Calculated properties

1. Ca6CBi2 (P4/mmm): r2SCAN meta-GGA shear elastic modulus 34 GPa, Young's modulus (Y) 78 GPa
2. TaNb8O (Fmmm): r2SCAN meta-GGA volume per atom 16.9 Å³/atom
3. LaAgTi2O6 (R32): r2SCAN meta-GGA density 6.25 g/cm³, E_hull (compound itself excluded from the hull) 47 meV atom⁻¹, cohesive energy E_c 6.29 eV atom⁻¹
4. GaSeCl (Pmn21): HSE06+D3 calculated direct gap E_g^dir 3.91 eV, calculated E_g^SOC 3.80 eV, density 4.05 g/cm³, E_hull (compound itself excluded from the hull) -30 meV atom⁻¹; vs measured: GaSeCl (phase not stated): density = 3.54 g/cm³
5. Hg2CdZnS4 (I-42m), temperature: 600, bands: hse06, carriers: holes, doping: 19: r2SCAN's bands fitted to HSE06's (with spin-orbit coupling) bandgap of the input band structure (HSE06 with SOC) 1.42 eV
6. FeF4 (I41md), (1 0 1) surface: r2SCAN meta-GGA (remark: may be polar) surface energy per unit area 0.28 J/m2
7. BaSrAuAs (F-43m): r2SCAN+rVV10 volume per atom 29.1 Å³/atom
8. Pt3Hf2SnS12 (C2/m): r2SCAN+rVV10 density 6.26 g/cm³, cohesive energy E_c 4.88 eV atom⁻¹